Simulation summary

The band of the Hf-O stretch of OH bonded to Hf (one mode per cell) at the reacting site before the step O-HfCl2(OH)* + H2O → O-HfCl(OH)2* + HCl (earlier: HfCl4 binds at O-H and loses Cl as HCl, then H2O replaces the grafted group's Cl with OH, releasing HCl) on α-cristobalite SiO2(101) with 4.9 single silanols per nm² (1.6 nm² cell) was studied in r2SCAN+rVV10 (remark: such values missed their lab check in r2SCAN+rVV10; less sure, as it couples to atoms that were held), where its harmonic wavenumber equals 582 cm-1 and its harmonic wavenumber with D in place of H equals 556 cm-1.